Simulation summary

Crystal & Symmetry & Theory & Remark & Result \\
\hline
SmAuBi2 & P4/nmm, #129 & r2SCAN+rVV10 & metallic, and in good metals electrons carry most of the heat & bulk over shear modulus 3.07; longitudinal sound speed 2.93 km/s; transverse sound speed 1.39 km/s; mean sound speed 1.57 km/s; Debye temperature 157 K; minimum lattice thermal conductivity 0.36 W/(m K) \\
BiTeBr (bismuth tellurium bromide) & P3m1, #156 & r2SCAN+rVV10 & - & hole mass (in the ab plane) 0.93 m_e; hole mass (along c) 0.73 m_e \\